{"compound": "Mg3Hg5S7Se", "space_group": "P3m1", "method": "DFT-PBEsol", "ρ_calc [g/cm³]": 5.764, "average nearest-neighbour interatomic distance [Å]": 2.506, "lattice constant a [Å]": 4.144, "c [Å]": 26.72, "Hg-site bond length averaged over the 4 nearest neighbours [Å]": 2.562}